{"formula": "RbHgScF6", "sg": "P312", "case": "+2.4% uniaxial strain along [11-20], other dimensions held", "xc": "PBEsol", "ε_s": 8.2}